Task: estimate the PET-MAD-S 1.6 (machine-learned potential) result for tetragonal Al2AsSb (space group #115) (uniaxially strained by -1% along [110]).
Answer: energy relative to the unstrained cell 0.448 meV/atom and uniaxial stress, positive in tension -0.562 GPa